Simulation summary

Compound, Method, Remark, Result, measured
amorphous BeGeO3 on GaN, r2SCAN with hybrid band edges, a learned potential made the glass; this method failed a lab check: barrier for electrons, electron barrier 1.847 eV, -
In(101) on ZnO(10−10) (wurtzite structure), r2SCAN+rVV10 with HSE06 band edges, -, electron barrier -0.12 eV, In on ZnO: Schottky barrier for electrons 0.3 eV (300 K)
cubic TiC (100) on SiO2 (001) (P4_32_12), r2SCAN+rVV10 with HSE06 band edges, this method failed a lab check: a barrier's change between two metals on one substrate, electron barrier 4.21 eV; hole barrier 3.38 eV, -
VAu2 on ZnO(10-10), r2SCAN with HSE06 band edges, this method failed its lab check, electron barrier -0.14 eV; hole barrier 2.64 eV, -
ZrC (100)/ML h-BN contact, r2SCAN+rVV10 with HSE06 band edges, -, electron barrier 2.328 eV; hole barrier 3.293 eV, -
amorphous Al0.9La0.1O1.5 on GaN, r2SCAN with hybrid band edges, a learned potential made the glass; this method failed a lab check: barrier for electrons, electron barrier 2.565 eV, -
Al(111) on ZnGa2O4(001) (spinel structure), r2SCAN+rVV10 with HSE06 band edges, -, electron barrier 0.46 eV, -
Ta5Si3/N-terminated diamond (110), r2SCAN with HSE06 band edges, this method failed its lab check, electron barrier 2.66 eV; hole barrier 2.63 eV, -